Simulation summary

Task: estimate the PBE0-D3(BJ)/SMD//B3LYP-D4 with no outer waters and a literature proton hydration energy result for the loss of H⁺ from [Al(C₆H₆O₇)(H₂O)₃]⁺ to give [Al(C₆H₅O₇)(H₂O)₃] in water (ligand, in any protonation state: citrate) (remark: the same calculation in ωB97M-V/SMD missed its lab check; the method's mean absolute error on like measurements is 4.1 log units).
Answer: pKa at 25 °C 0.3